{"compound": "Ga3 Pt4 Si1 Y2", "space_group": "P-4m2", "system": "As_Si center, 1 of 4 replaced", "method": "HSE06", "density of states within about 0.4 eV of the Fermi level [states/eV per atom]": 0.319}
{"compound": "Ga3 In5 P5 Sb3", "space_group": "P1", "system": "Ru_Ga center (site 2 of 3), 1 of 6 replaced", "method": "MACE-MPA-0+D3(BJ) (machine-learned potential)", "substitution energy [eV]": 1.16}
{"compound": "Ca1 Cl6 Cs1 Mn1", "space_group": "C2", "method": "r2SCAN", "energy of formation [eV/atom]": -2.03}
{"compound": "Ag1 Au5 In6 Sn3", "space_group": "P1", "system": "neutral V_Sn center (site 2 of 3), cell size N_atoms = 30", "method": "r2SCAN", "density of states within about 0.4 eV of the Fermi level [states/eV per atom]": 0.350}
{"compound": "Fe1 Mn5", "space_group": "P1", "method": "r2SCAN+rVV10", "density of states within about 0.4 eV of the Fermi level [states/eV per atom]": 1.252}
{"compound": "Ti4MnSe8", "space_group": "I-4m2", "system": "neutral Se vacancy (3-fold site), 26-atom cell", "method": "PBEsol", "density of states within about 0.4 eV of the Fermi level [states/eV per atom]": 0.625, "spin polarisation near the Fermi level [%]": 7.39, "net spin moment of the cell [μB]": 10.85, "largest spin moment on one atom [μB]": 3.989}
{"compound": "Al1 As10 Ga1 In8", "space_group": "Cm", "method": "HSE06", "computed band gap [eV]": 0.65}
{"compound": "TiCo2Al2", "space_group": "R3m", "system": "(11-20) surface, 5.5 Å film", "method": "PBEsol", "mean distance to the nearest neighbour [Å]": 2.292, "distance between the film's outermost nuclei [Å]": 4.478, "shortest distance between two atoms [Å]": 2.175}
{"compound": "Si2 Sn3", "space_group": "Cm", "system": "neutral V_Si center (site 2 of 4), cell size N_atoms = 30", "method": "r2SCAN", "mean outward shift of the defect site's first shell of neighbours [Å]": -0.219, "largest shift of a host atom [Å]": 1.066}
{"compound": "F2 O9 Pb2 Ti4", "space_group": "C2/m", "system": "neutral V_Ti center (next to 1 F and 5 O), 34-atom supercell, elemental reference states", "method": "r2SCAN+rVV10", "defect formation energy [eV]": 15.15}
{"compound": "Ag3 Fr1 Rb2 Sb2", "space_group": "R-3m", "system": "neutral Rb_Ag center, 32-atom supercell, elemental reference states", "method": "PET-MAD-S 1.6 (machine-learned potential)", "defect formation energy [eV]": 0.61}
{"compound": "(100) In6 La5 Sr1 surface", "space_group": "Immm", "system": "8.3 Å slab", "method": "MACE-MPA-0 (machine-learned potential)", "surface energy [J/m2]": 0.65}